Simulation summary

| Formula | Space group | System | expt. | Functional | Remark | Result |
|---|---|---|---|---|---|---|
| high quartz (silicon(IV) oxide) | - | - | SiO2 (amorphous, fused silica): band gap 9.0 eV (298 K) | PBE | - | calculated band gap 5.65 eV |
| rhombohedral CsZnAs$_{3}$O$_{6}$ | R3 | - | - | MACE-MPA-0 (machine-learned potential) | - | volume 21.0 Å³ per atom |
| hexagonal ordered Sc$_{0.75}$Ga$_{0.25}$N | P6$_{3}$mc | - | - | PBE | - | volume 13.1 Å³ per atom |
| K2TaNbO6 | P4mm | - | - | PBE | - | volume 13.2 Å³ per atom |
| monoclinic yttrium scandium aluminum nitride YSc$_{3}$AlN$_{5}$ | Cm | - | - | PBEsol | - | density 4.701 g/cm³; mean distance to the nearest neighbour 2.166 Å; lattice constant a 10.52 Å; lattice constant b 3.177 Å; lattice constant c 7.782 Å; β of the conventional cell 119.3 ° |
| CoCuIn | P63/mmc | - | - | PBE | - | formation energy 0.19 eV per atom |
| InGaCdO4 | R3m | - | - | PBE | - | volume 13.3 Å³ per atom |
| tetragonal intermetallic AgAuSn | I4/mmm | - | - | PBEsol | - | formation energy -0.13 eV per atom |
| TiTaMo4 | P2/m | +1.5% biaxial strain in the (001) plane | - | revPBE | - | density of states within about 0.2 eV of the Fermi level 0.793 states/eV per atom |
| tetragonal tantalum vanadium sulfide TaVS$_{5}$ | I4mm | - | - | PET-OMAD-S (machine-learned potential) | - | lowest optical phonon at the zone centre (negative if imaginary) -44.22 cm⁻¹ |
| tetragonal potassium lanthanum zirconium oxide KLaZr$_{2}$O$_{6}$ | I$\bar{4}$2m | - | - | vdW-DF-cx | - | calculated band gap 3.58 eV |
| hexagonal Ge$_{3}$Hf$_{3}$N$_{8}$ | P$\bar{6}$ | - | - | PBEsol | - | calculated band gap 1.58 eV |
| hexagonal cerium nickel silicide Ce$_{2}$NiSi$_{3}$ | P$\bar{6}$m2 | - | - | PET-OMat-S (machine-learned potential) | - | formation energy -0.72 eV per atom |
| cubic intermetallic PbGa | Pm$\bar{3}$m | - | - | SCAN | doubtful | energy relative to the I-4m2 structure -24.74 meV/atom |
| K2AuAlI6 | P4/mmm | at 6 GPa | - | PET-OMAD-S (machine-learned potential) | - | volume 31.4 Å³ per atom |
| Cd4N | Pm-3m | - | - | PBEsol | - | density 8.029 g/cm³; mean distance to the nearest neighbour 2.478 Å; lattice constant a 4.577 Å; mean distance from the Cd site to its first shell of neighbours 2.921 Å |